initially unpassivated aluminum (110) surface with bromine adsorbed to an areal density of 4.4 atoms/nm², 0.90 nm² cell; r2SCAN+rVV10 (remark: from a provisional projection); mean ICOHP for Br-Al pairs where the added Br binds to 2 Al: -3.70 eV; ⟨ICOBI⟩(Br–Al), added Br, CN_Al = 2: 0.54